Computed values

PET-OMat-S (machine-learned potential) predicts that TaRhCoZn [I-4m2] has a shear modulus (VRH average) of 73.14 GPa, a polycrystalline Young's modulus (Hill) of 196.4 GPa, a c11 of 266.8 GPa, a c12 of 164.0 GPa, a c13 of 187.1 GPa and a c33 of 261.0 GPa.
MACE-MPA-0+D3(BJ) (machine-learned potential) predicts that Bi₅SbTe₄S₅ [Cm] has a shear modulus (VRH average) of 15.15 GPa, a polycrystalline Young's modulus (Hill) of 39.64 GPa, a highest Gamma-point phonon wavenumber of the calculated cell of 247.1 cm-1, an E_mix (ref. Bi₅SbTe₉ and Bi₅SbS₉, both Cm) of 24.51 meV per atom, a Poisson's ratio (Voigt–Reuss–Hill average) of 0.308 and a polycrystalline longitudinal elastic wave velocity vl of 2.807 km s⁻¹.
MACE-MPA-0 (machine-learned potential) predicts that RuCo₂Cu [I4̄m2] has a shear modulus (VRH average) of 90.30 GPa, a polycrystalline Young's modulus (Hill) of 234.3 GPa, a c11 of 261.3 GPa, a c12 of 160.2 GPa, a c13 of 152.3 GPa and a c33 of 280.6 GPa.
MACE-MPA-0 (machine-learned potential) gives KLaTa₂O₆ [Fm3̄m] a shear modulus (VRH average) of 66.16 GPa, a polycrystalline Young's modulus (Hill) of 178.3 GPa, a c11 of 366.2 GPa, a c12 of 109.0 GPa, a c44 of 40.96 GPa and a Poisson's ratio (Voigt–Reuss–Hill average) of 0.347.